{"formula": "AlCl2I adsorbed on Al/Ir-terminated IrAl(110)", "xc": "r²SCAN+rVV10//rev-vdW-DF2", "remark": "the same calculation in rev-vdW-DF2 missed its lab check", "adsorption energy (negative if bound) [eV]": -3.03, "formation energy (against Al(s), HCl(g), HI(g) and H2(g)) [eV]": -6.05}
{"formula": "amorphous Ga-Zn mixed oxide with a molar Ga-to-Zn ratio of 1:2", "case": "O atom (bonded to 4 Zn; 3.53 Å from the defect) at an O vacancy (charge 0; the missing O was bonded to 1 Ga and 2 Zn; nearest metals Ga at 1.5 Å, Zn at 1.6 Å, Zn at 2.0 Å, Ga at 3.1 Å and Zn at 3.6 Å)", "xc": "r2SCAN", "remark": "not checked against measurements; a learned potential made the glass; with the core hole its sign may differ", "initial-state O 1s binding-energy shift (relative to its element's mean in the defect-free film) [eV]": -0.08, "initial-state O 1s binding-energy shift (relative to the same atom without the defect) [eV]": 0.12}
{"formula": "Bi adatom on free-standing penta-PdSe2 monolayer", "xc": "dielectric-dependent range-separated hybrid r²SCAN", "remark": "such values missed their lab check", "transition level above valence band (+1/0) [eV]": 0.82, "transition level below conduction band (+1/0) [eV]": 1.98, "transition level relative to the vacuum level (+1/0) [eV]": -5.48, "transition level above valence band (0/-1) [eV]": 2.06, "transition level below conduction band (0/-1) [eV]": 0.75, "transition level relative to the vacuum level (0/-1) [eV]": -4.24}
{"formula": "amorphous In2O3", "case": "O atom (neighbours In at 2.08 Å (which has 5 O), In at 2.12 Å (6 O), In at 2.14 Å (6 O)), defect-free, quenched sample 2, 1 eV broadening, energy scale calibrated to ZnO's measured peak", "xc": "r²SCAN with half a core hole", "remark": "not checked against measurements; a learned potential made the glass", "peak cross-section of the O K-edge absorption (1st of 4 peaks) [Mb]": 1.00, "peak cross-section of the O K-edge absorption (2nd of 4 peaks) [Mb]": 0.95, "peak cross-section of the O K-edge absorption (3rd of 4 peaks) [Mb]": 0.73, "peak cross-section of the O K-edge absorption (4th of 4 peaks) [Mb]": 0.38}
{"formula": "Zr(NEtMe)4 adsorbed on bare α-quartz SiO2(0001), closed by siloxane bridges", "case": "coverage 0.70 per nm², intact", "xc": "ωB97M-V//r²SCAN+rVV10", "remark": "not checked against measurements", "adsorption energy (negative if bound) [eV]": -0.88}
{"formula": "bare Ru(0001)", "case": "reaction aniline → NHPh* + H* (by N-H scission), 1.01 nm² cell, gas at 10 Pa", "xc": "transition-state theory on rev-vdW-DF2//r²SCAN+rVV10", "remark": "this method missed its lab check on sticking probabilities; with estimated vibrations", "Arrhenius activation energy of the reaction from the adsorbed state (250 °C) [eV]": 0.73, "log10 of the rate constant of the reaction from the adsorbed state in s⁻¹ (250 °C)": 6.3, "log10 of the reverse rate constant in s⁻¹ (250 °C)": 5.2, "log10 of the reaction probability per collision (250 °C)": 0.0}
{"formula": "HfCl4 on the bare (110) surface of rutile SnO2", "case": "coverage 0.78 per nm², reacted: split into HfCl3 (on O and Sn) and Cl (on Sn), 1 Hf-Cl bond opened", "xc": "ωB97M-V//r²SCAN+rVV10", "remark": "not checked against measurements; depends on the slab's thickness; other products may be lower", "reactive adsorption energy from the gas (negative if exothermic) [eV]": -4.53}
{"formula": "first transition state in the aqueous cleavage of the Si-N bond of Si(NHSiH3)2(OH)-NHSiH3 (a cluster model of silicon nitride) by OH⁻ with N(CH3)4⁺", "case": "3 further explicit waters, etchant at 1 mol/L, its parts already together, associative path; at this point: Si-O forms", "xc": "ωB97M-V/SMD//B3LYP-D4", "Si-N Wiberg bond order (bond to the leaving group)": 0.76, "intrinsic atomic orbital charge on the central Si [e]": 1.75, "intrinsic atomic orbital charge on the leaving N [e]": -1.18, "Si-O Wiberg bond order (forming bond)": 0.17}
{"formula": "a-InGaZnO4 at a low density of 5.24 g/cm³", "case": "O atom (bonded to 1 In and 2 Ga; 3.15 Å from the defect) at interstitial H (charge +1; as a hydroxyl; nearest metals Ga at 2.4 Å, Zn at 2.4 Å, In at 3.1 Å, Ga at 3.3 Å and Ga at 3.3 Å)", "xc": "r2SCAN", "remark": "not checked against measurements; a learned potential made the glass; without the cell's charged background, about 0.2 eV higher per unit of positive charge; with the core hole its sign may differ", "initial-state O 1s binding-energy shift (relative to its element's mean in the defect-free film) [eV]": 0.10, "initial-state O 1s binding-energy shift (relative to the same atom without the defect) [eV]": -0.37}
{"formula": "cubic diamond (carbon)", "case": "substitutional magnesium, charge +1, spin 3/2, about Td symmetry, nucleus: Mg with 12 C at 1.87 to 2.56 Å, part of the defect, 1.87 Å from the atom with the most spin", "xc": "PBEsol on HSE06 geometries", "remark": "the isotropic part lacks core polarization", "isotropic ²⁵Mg hyperfine coupling a [MHz]": 4.88, "axial ²⁵Mg hyperfine coupling b (A∥ = a + 2b) [MHz]": 0.00}
{"formula": "Zn and Ti co-doped wurtzite GaN (12.5% and 12.5% of cation sites, respectively)", "case": "stress-free, one quasi-random Ga36Zn6Ti6N48 cell, uniform polarization reversal through the layered hexagonal structure", "xc": "r2SCAN", "remark": "not checked against measurements", "switching barrier [meV per formula unit]": 338.9, "energy of the reversed state relative to the start, with the dopants left in place [meV per formula unit]": -1.2, "spontaneous polarization (half the charge switched along c) [μC/cm²]": 130.3}
{"formula": "the aqueous cleavage of the Si-N bond of Si(NH2)2F-NHSiH3 (a cluster model of silicon nitride) by H2F3⁻", "case": "3 further explicit waters, etchant at 1 mol/L, associative path", "xc": "ωB97M-V/SMD//B3LYP-D4", "remark": "this method missed its lab check", "electronic energy of the reactant complex relative to the separated reactants [kJ/mol]": -56.9, "electronic energy of the first transition state relative to the separated reactants (Si-F forms) [kJ/mol]": -40.7, "electronic energy of the first intermediate relative to the separated reactants (adduct) [kJ/mol]": -128.2, "electronic energy of the second transition state relative to the separated reactants (H transfer) [kJ/mol]": -104.6, "electronic energy of the second intermediate relative to the separated reactants (adduct) [kJ/mol]": -137.1, "electronic energy of the third transition state relative to the separated reactants (Si-O forms) [kJ/mol]": -116.0}
{"formula": "surface reaction SiCl3N(CH3)2_ads → SiCl2N(CH3)2_ads + Cl_ads on CoSi(100), Co/Si termination", "xc": "rev-vdW-DF2", "remark": "DFT didn't follow the whole path", "Si-Cl distance in the transition state (breaking bond) [Å]": 2.16, "magnitude of the transition state's imaginary frequency (rigid slab) [cm-1]": 96, "net Bader charge on the adsorbate in the transition state [e]": -0.10, "zero-point correction to the forward barrier [eV]": 0.02}
{"formula": "the reaction SiFI* → SiF* + I* on Si-terminated hexagonal MoSi2(10-11)", "xc": "RPBE//rev-vdW-DF2", "remark": "not checked against measurements; the surface itself rearranges", "reaction energy (each species adsorbed separately) [eV]": -0.50}
{"formula": "gas-phase reaction Hf(NMe2)3(StBu) → Hf(NMe2)3(SH) + Me2C=CH2", "xc": "r²SCAN-D4//PBE0-D3(BJ)", "remark": "not checked against measurements", "activation enthalpy at 298 K (one step) [kJ/mol]": 188.1}
{"formula": "gaseous (1,5-cyclooctadiene)(ethylcyclopentadienyl)iridium (Ir(EtCp)(cod))", "case": "C atom (bonded to H, 2 C and Ir; C-C 1.43 Å, C-Ir 2.24 Å; one of 2 alike), isolated molecule", "xc": "r²SCAN+rVV10", "bond length C-H [Å]": 1.08}
{"formula": "fluorinated (-111)-oriented slab of monoclinic HfO2 with 18.3 × 10¹⁴ fluorine atoms per cm²", "case": "ligand transfer F* + BBr3 → Br* + BFBr2, which hands Br to a top Hf atom (originally bonded to 5 F and 3 O), 1.31 nm² cell", "xc": "RPBE//r²SCAN+rVV10", "remark": "r2SCAN+rVV10 missed its lab check on barriers; a lower path may exist; a surface atom is also pulled from its site; the starting site has a lower form; the surface is metastable, as it has a lower form", "activation barrier (from the adsorbed state) [eV]": 0.49, "transition-state energy (relative to the separated reactants) [eV]": 0.79, "reverse barrier (from the adsorbed products) [eV]": 1.05}
{"formula": "a shorted capacitor of wurtzite AlN (0001) between Mo(110) electrodes", "case": "8 cation planes thick, bcc Mo strained to fit the film, abrupt single-domain model", "xc": "HSE06 band edges on the r²SCAN+rVV10 line-up", "remark": "this method missed its lab check", "electron barrier (interface that the polarization points away from) [eV]": 2.38, "electron barrier (interface that the polarization points toward) [eV]": 3.01, "hole barrier (interface that the polarization points away from) [eV]": 3.31, "hole barrier (interface that the polarization points toward) [eV]": 2.67}
{"formula": "gaseous SiMe2(SiH3)", "case": "name: dimethyl(silyl)silicon", "xc": "CCSD(T)//ωB97X-D3(BJ)", "remark": "not checked against measurements", "vertical ionization energy [eV]": 7.38, "adiabatic ionization energy [eV]": 6.55, "vertical electron affinity [eV]": 0.75, "adiabatic electron affinity [eV]": 1.39, "anion vertical detachment energy [eV]": 1.97}
{"formula": "CH2OH* → CHOH* + H* on Mo(111)", "xc": "harmonic transition-state theory on r²SCAN+rVV10//rev-vdW-DF2", "remark": "the same calculation in rev-vdW-DF2 missed its lab check on barriers", "log10 of the forward rate constant in s⁻¹ (200 °C)": 6.8, "log10 of the forward rate constant in s⁻¹ (300 °C)": 7.9, "log10 of the forward rate constant in s⁻¹ (400 °C)": 8.7, "log10 of the backward rate constant in s⁻¹ (300 °C, per site at unit coverages)": 6.6}
{"formula": "ZnO:Ti (P63mc, [Ti] = 2.6×10²¹ cm⁻³, 6.25% of Zn sites)", "case": "periodic array of neutral dopants, at the undoped r2SCAN lattice, no spin-orbit coupling", "xc": "HSE06 on r²SCAN geometries", "remark": "not checked against measurements", "dopant scattering potential for electrons (rms matrix element times cell volume, between states 0.60 Å⁻¹ apart and 1.05 eV from the band edge) [eV Å³]": 18}
{"formula": "AlN(0001), with OH on three in four of the top Al atoms and H2O on the rest", "case": "band of the O-H stretch of hydrogen-bonded OH2 bonded to Al (the highest in wavenumber of 6 such; one mode per cell), 1.0 nm² cell", "xc": "rev-vdW-DF2", "remark": "not checked against measurements; the slab has an unscreened polarization field", "infrared intensity (per cell, field normal to the surface) [km/mol]": 3.4}
{"formula": "dissociative electron attachment to gas-phase BCl2(NH2) yielding Cl⁻ and BCl(NH2)", "xc": "B2GP-PLYP-D3(BJ)//ωB97X-D3(BJ)", "remark": "not checked against measurements", "thermochemical threshold energy at 0 K [eV]": 1.60}
{"formula": "gaseous Hf(EtCp)", "case": "name: (ethylcyclopentadienyl)hafnium", "xc": "ωB97M-V//ωB97X-D3(BJ)", "remark": "not checked against measurements; spin-contaminated", "vertical ionization energy [eV]": 5.88}